## ZnCa2Ba (P4/mmm, No. 123)
HSE06 results
remark: without LO-TO splitting
highest phonon wavenumber at q = 0 (without LO–TO splitting): 148 cm⁻¹

## V3ZrTi4C4 (R3m, No. 160)
PET-OMAD-S (machine-learned potential) results
ΔHf: -0.60 eV atom⁻¹

## In4NSbPAs (Cm, No. 8), under uniaxial strain of +1.5% in the [010] direction
r2SCAN results
lattice parameter a: 13.71 Å
unit cell dimension b: 4.213 Å
cell length c: 7.200 Å
calculated density: 5.706 g/cm^3
nearest-neighbor distance averaged over all atoms: 2.427 Å
smallest first-neighbour distance of phosphorus: 2.558 Å

## AlSc2YN4 (R-3m, No. 166), +1.6% biaxial strain parallel to (10-10)
HSE06 results
lattice strain Δd/d0 of the (10-10) planes: -0.967 %

## CdKSbCl6 (P312, No. 149), -2% biaxial strain parallel to (0001)
HISS+SOC results
lowest ω_opt(Γ) (< 0 if imaginary): 23.80 cm⁻¹

## Nb2Pt (I4/mcm)
HSE06 results
ΔHf: -0.50 eV atom⁻¹

## Ti3AlC (Pm-3m), -1.2% biaxial strain in the (001) plane
HSE06 results
lowest ω_opt(Γ) (< 0 if imaginary): 217.4 cm⁻¹

## HfK2BrI5 (I4mm, No. 107)
PBEsol results
remark: doubtful
directionally averaged hole effective mass (harmonic mean): 0.667 m₀

## NiPdTe4 (P2/m, No. 10), +4.5% shear deformation between [001] and [010]
rVV10 results
remark: without LO-TO splitting
highest phonon wavenumber at q = 0 (without LO–TO splitting): 196 cm⁻¹

## Pt2ZrS2Se4 (P3m1, No. 156)
r2SCAN+D3(BJ) results
lattice parameter a: 3.688 Å
cell length c: 16.51 Å
calculated density: 7.357 g/cm^3
nearest-neighbor distance averaged over all atoms: 2.518 Å
smallest first-neighbour distance of sulfur: 2.429 Å
maximum first-shell bond length around sulfur: 2.560 Å

## TaLuN2O (Ima2, No. 46)
r2SCAN results
theoretical Eg^dir: 1.870 eV

## LuC8 (P6/mmm, No. 191)
MACE-MPA-0 (machine-learned potential) results
V/N: 9.8 Å³ per atom

## RhZrSi (Pnma, No. 62)
SCAN results
remark: doubtful: it includes the strain energy of another functional's geometry
ΔHf: -1.21 eV atom⁻¹

## MoTaAsP (Imm2, No. 44), keeping the TaNbAsP lattice
HISS results
electronic density of states near the Fermi level (within about 0.2 eV): 0.284 states/eV per atom
Fermi velocity averaged over the Fermi surface: 5.919 10⁵ m/s

## NbTaCs2O6 (R3m, No. 160)
r2SCAN results
theoretical Eg^dir: 3.575 eV

## InZr2 (P63/mmc, No. 194)
GAM results
bulk elastic modulus: 100 GPa

## Al5NbTaTi (P4/mmm, No. 123)
r2SCAN+rVV10 results
theoretical energy band gap: 0.00 eV

## GeSi8C (R3m, No. 160), keeping the SnSi8C lattice
r2SCAN results
lowest ω_opt(Γ) (< 0 if imaginary): 77.65 cm⁻¹

## CdK2Cl4 (C2/m, No. 12)
HSE06 results
theoretical energy band gap: 4.96 eV

## LaYInAl (F-43m), on the lattice of LaYInZn
HSE06 results
theoretical energy band gap: 0.00 eV

## Al7Ag (Fm-3m, No. 225)
HSE06 results
theoretical energy band gap: 0.00 eV

## Ge8SiC (Imm2, No. 44), -3.6% biaxial strain in (001), no Poisson relaxation
PET-OMAD-S (machine-learned potential) results
lowest ω_opt(Γ) (< 0 if imaginary): 48.75 cm⁻¹

## PdAlSrGe2 (I-4m2, No. 119)
PBEsol results
ΔHf: -0.63 eV atom⁻¹

## ordered Sr0.25Ba0.75S (P4/mmm, No. 123)
r2SCAN results
V/N: 31.8 Å³ per atom